Simulation summary

CaF$_{2}$/Si(111) heterojunction with P replacing an interfacial Si atom, 1.95 × 10¹⁴ atoms per square centimeter; r2SCAN (remark: an idealized interface; this method failed its lab check); energy of segregation from the silicon interior to the interface: -0.33 eV
hydrogen on an interstitial interface site of a Ti$_{5}$Si$_{3}$(0001) film on Si(111), 1.95 × 10¹⁴ atoms per square centimeter; HSE06 (remark: the contact is strongly strained; an idealized interface; the same calculation in r2SCAN failed its lab check); energy of segregation from the silicon interior to the interface: -1.80 eV; interface segregation energy with respect to a bulk-like site in Ti$_{5}$Si$_{3}$: 0.53 eV; ΔE for impurity transfer (bulk Si → bulk Ti$_{5}$Si$_{3}$): -2.34 eV
Pt_Ni at the NiSi(010)/Si(001) interface, 1.69 × 10¹⁴ atoms per square centimeter; HSE06 (remark: an idealized interface; the same calculation in r2SCAN failed its lab check); interface segregation energy with respect to a bulk-like site in NiSi: -0.55 eV; change in n-type Schottky barrier height (doped − undoped): 0.00 eV
Ge in place of Ga or In at the interface of In0.25Ga0.75As on GaAs(001), 1.56×10¹⁴ per cm²; HSE06; interface segregation energy with respect to a bulk-like site in GaAs: -0.04 eV; interface segregation energy with respect to a bulk-like site in In$_{0.25}$Ga$_{0.75}$As: 0.03 eV; E(dopant in In$_{0.25}$Ga$_{0.75}$As) − E(dopant in GaAs): -0.06 eV
Si(110)/MoSi$_{2}$(001) heterointerface with Al atoms occupying Si sites, 0.8 × 10¹⁴ atoms per square centimeter; r2SCAN (remark: the contact is strongly strained; the reference site may not be converged; an idealized interface; this method failed its lab check); energy of segregation from the silicon interior to the interface: -1.51 eV; interface segregation energy with respect to a bulk-like site in MoSi$_{2}$: -0.49 eV
Se substituting for Si at the Al(001)/Si(001) interface, 1.69 × 10¹⁴ atoms per square centimeter; r2SCAN (remark: the contact is strongly strained; the reference site may not be converged; an idealized interface; this method failed its lab check); energy of segregation from the silicon interior to the interface: -2.37 eV
Si(001)/TiSi(101) heterointerface with Ge atoms occupying Si sites, 1.69 × 10¹⁴ atoms per square centimeter; HSE06 (remark: an idealized interface; the same calculation in r2SCAN failed its lab check); energy of segregation from the silicon interior to the interface: -0.07 eV; interface segregation energy with respect to a bulk-like site in TiSi: -0.42 eV; ΔE for impurity transfer (bulk Si → bulk TiSi): 0.34 eV; change in n-type Schottky barrier height (doped − undoped): -0.02 eV
Si-site B at the interface of TiSi$_{2}$(111) (C54 structure) with silicon (001), 1.12 × 10¹⁴ atoms per square centimeter; HSE06 (remark: another sort of site lies lower; the reference site may not be converged; a lone dopant may differ; an idealized interface; the same calculation in r2SCAN failed its lab check); energy of segregation from the silicon interior to the interface: -1.42 eV; ΔE$_{seg}$ from C54-TiSi$_{2}$: -1.99 eV; partition energy between C54-TiSi$_{2}$ and Si (E in C54-TiSi$_{2}$ minus E in Si): 0.58 eV
Ga_In substitutional defect at the interface between TiN(001) and InP(001), 1.43 × 10¹⁴ atoms per square centimeter; HSE06 (remark: an idealized interface; the same calculation in r2SCAN failed its lab check on Si and Ge); interface segregation energy with respect to a bulk-like site in InP: -0.20 eV
Si(111)/WSi$_{2}$(110) heterointerface with As atoms occupying Si sites, 0.49 × 10¹⁴ atoms per square centimeter; r2SCAN (remark: the contact is strongly strained; an idealized interface; this method failed its lab check); energy of segregation from the silicon interior to the interface: -0.64 eV; interface segregation energy with respect to a bulk-like site in WSi$_{2}$: -1.50 eV
Sb_Ge or Sb_Si at the Si$_{0.5}$Ge$_{0.5}$/Ge(001) heterointerface, 0.78 × 10¹⁴ atoms per square centimeter; r2SCAN (remark: the alloy is an ordered stand-in); energy of segregation from the germanium interior to the interface: -0.08 eV; interface segregation energy with respect to a bulk-like site in Si$_{0.5}$Ge$_{0.5}$: 0.07 eV
Te in place of Si at the interface of NiSi(100) on Si(111), 1.3×10¹⁴ per cm²; HSE06 (remark: the contact is strongly strained; the reference site may not be converged; an idealized interface; the same calculation in r2SCAN failed its lab check); energy of segregation from the silicon interior to the interface: -1.81 eV; interface segregation energy with respect to a bulk-like site in NiSi: -1.22 eV; ΔE for impurity transfer (bulk Si → bulk NiSi): -0.59 eV